First-principles data

We ran PET-OMAD-S (machine-learned potential) on orthorhombic SiGe$_{2}$ [Pnnm, No. 58] (remark: doubtful: it relaxed to a cell whose proportions differ from the given one's by over 8%) and found that its lowest zone-centre optic mode frequency (negative when imaginary) is -64.26 1/cm.
We ran PET-MAD-S 1.6 (machine-learned potential) on tetragonal Cd$_{2}$ZnN$_{2}$ [I4/mmm, No. 139] and found that its C44 is 27.01 GPa, its VRH Poisson's ratio is 0.343, its v$_{L}$ (polycrystal) is 4.789 km s⁻¹, its v$_{t}$ (polycrystal) is 2.343 km s⁻¹ and its Debye temperature from elastic constants is 322.1 K.
When tetragonal CoCu$_{2}$Al [P4mm, No. 99] is calculated with PET-OMat-S (machine-learned potential), the compression modulus is 151 GPa.
When TiSi2O6 [C222] is calculated with rigid-ion Morse (force field), the lowest zone-centre optic mode frequency (negative when imaginary) is -55.23 1/cm.